Calculated properties

Calculations on Cd4Zn2S5Te (P3m1) with Stillinger-Weber (force field) yield a bulk modulus of 73 GPa. Calculations on Cd5Zn2SSe6 (R3m) ((10-10)-plane biaxial strain: +3%) with MACE-MPA-0 (machine-learned potential) yield a volume of 28.6 Å³ per atom.